Simulation summary

1. O vacancy with extra F near the Ga-terminated GaAs(001)/Al2O3 interface, 0.1 Å into the amorphous Al2O3 from interface 1, the upper cation-terminated (001) face of GaAs against Al2O3: r2SCAN (remark: one site in one model; one charge is only metastable; the same calculation in HSE06 missed its lab check) thermodynamic charge-state transition energy (+1/0) from the valence band top of GaAs 1.55 eV, thermodynamic charge-state transition energy (+1/-1) from the valence band top of GaAs 0.91 eV
2. O-vacancy defect near the interface between HfO2 and GaAs(110), a-HfO2, 3.2 Å from interface 1 = upper GaAs(110) surface in contact with HfO2, 4×Hf coordination: HISS (remark: one site in one model; the same calculation in HSE06 missed its lab check) thermodynamic charge-state transition energy (+1/0) from the valence band top of GaAs 0.63 eV